| Formula | Symmetry | System | Theory | Remark | Result |
|---|---|---|---|---|---|
| TiMoCN | P-3m1, #164 | - | DFT (r2SCAN) | - | density of electronic states g(E) within roughly 0.4 eV on either side of the Fermi level 0.497 states/eV per atom |
| Nb3S4 | P-3m1, #164 | Sb_{Nb} defect (site 1 of 2), 1 out of 12 | BEEF-vdW | - | energy of substitution 4.16 eV |
| W2Ni5Pt | P-4m2, #115 | widely separated impurity pair | WC | doubtful: the average over energy may be far from the value at the Fermi level itself, and can even change the other way | density of electronic states g(E) within roughly 0.4 eV on either side of the Fermi level 0.391 states/eV per atom |
| Pb6Se5Te | P-3m1, #164 | - | rSCAN | doubtful | effective mass of electrons 0.16 m0 |